Simulation summary

According to DFT-r2SCAN, Lu2Be2SiO7 [P-421m, No. 113] has a hole self-trapping energy of 0.90 eV, a hole polaron level depth (ε_pol − E_VBM) of 2.27 eV and an O-site self-trapped hole (STH) level above the valence band edge of 2.27 eV.

At the DFT-r2SCAN level, Na2WO4 [Fd-3m] shows a hole self-trapping energy of 0.58 eV and a hole polaron level depth (ε_pol − E_VBM) of 1.48 eV.

At the DFT-r2SCAN level, K2ZnS2 [Ibam, No. 72] shows a hole self-trapping energy of 0.28 eV and a hole polaron level depth (ε_pol − E_VBM) of 1.04 eV.

At the DFT-r2SCAN level, ZnBeS2 [Pna21, No. 33] (remark: no self-trapped carrier was found) shows a hole self-trapping energy of 0.00 eV.

According to r²SCAN+rVV10, Ca5V3O13 [P-6, No. 174] has a hole self-trapping energy of 1.24 eV and a hole polaron level depth (ε_pol − E_VBM) of 2.32 eV.

At the DFT-r2SCAN level, otavite (CdCO3) [R-3c, No. 167] shows a hole self-trapping energy of 0.49 eV and a hole polaron level depth (ε_pol − E_VBM) of 1.37 eV.

At the r²SCAN+rVV10 level, LaSmO2I2 [P4mm, No. 99] shows a hole self-trapping energy of 0.22 eV and a hole polaron level depth (ε_pol − E_VBM) of 1.22 eV.

At the DFT-r2SCAN level, Li2GaBS4 [I-4] shows a hole self-trapping energy of 0.11 eV and a hole polaron level depth (ε_pol − E_VBM) of 0.93 eV.

According to DFT-r2SCAN, vacancy-ordered double perovskite Cs2TeCl6 has a hole self-trapping energy of 0.59 eV and a hole polaron level depth (ε_pol − E_VBM) of 1.38 eV.

At the r²SCAN+rVV10 level, KTeF5 [P4/nmm, No. 129] shows a hole self-trapping energy of 1.13 eV and a hole polaron level depth (ε_pol − E_VBM) of 3.99 eV.

At the DFT-r2SCAN level, KNa10Al11O22 [Cm, No. 8] shows a hole self-trapping energy of 0.87 eV and a hole polaron level depth (ε_pol − E_VBM) of 1.93 eV.

According to DFT-r2SCAN, GaO [R-3, No. 148] has a hole self-trapping energy of 0.48 eV and a hole polaron level depth (ε_pol − E_VBM) of 1.52 eV.

At the r²SCAN+rVV10 level, AlPS4 [P-42c, No. 112] (remark: no self-trapped carrier was found) shows a hole self-trapping energy of 0.00 eV.

At the DFT-r2SCAN level, Hf3TiSi4O16 [P-4m2, No. 115] shows a hole self-trapping energy of 0.39 eV and a hole polaron level depth (ε_pol − E_VBM) of 1.41 eV.

At the r²SCAN+rVV10 level, Li29MgZnO(CN2)15(NH2) [Cm, No. 8] shows a hole self-trapping energy of 0.99 eV and a hole polaron level depth (ε_pol − E_VBM) of 2.48 eV.

According to DFT-r2SCAN, cubic double perovskite Ba2MgWO6 has a hole self-trapping energy of 0.47 eV and a hole polaron level depth (ε_pol − E_VBM) of 1.61 eV.

According to DFT-r2SCAN, Ba6Al12O23(O2) [C2, No. 5] has a hole self-trapping energy of 1.38 eV and a hole polaron level depth (ε_pol − E_VBM) of 3.04 eV.

According to DFT-r2SCAN, reidite (ZrSiO4) has a hole self-trapping energy of 0.44 eV and a hole polaron level depth (ε_pol − E_VBM) of 1.46 eV.

At the r²SCAN+rVV10 level, (NH4)2C2O4·H2O [P21212, No. 18] shows a hole self-trapping energy of 1.38 eV and a hole polaron level depth (ε_pol − E_VBM) of 3.41 eV.

According to DFT-r2SCAN, Li2O [Pnma] has a hole self-trapping energy of 0.62 eV and a hole polaron level depth (ε_pol − E_VBM) of 1.99 eV.

According to DFT-r2SCAN, Cu2GaAlO4 [P-3m1] (remark: no self-trapped carrier was found) has a hole self-trapping energy of 0.00 eV.

At the DFT-r2SCAN level, Ba5Al12SnO24 [P3, No. 143] shows a hole self-trapping energy of 0.97 eV and a hole polaron level depth (ε_pol − E_VBM) of 2.10 eV.

According to DFT-r2SCAN, delafossite LaCuO2 [R-3m, No. 166] has a hole self-trapping energy of 0.42 eV and a hole polaron level depth (ε_pol − E_VBM) of 1.02 eV.

At the r²SCAN+rVV10 level, Na3ScCl6 [P63/mcm] shows a hole self-trapping energy of 1.02 eV and a hole polaron level depth (ε_pol − E_VBM) of 2.78 eV.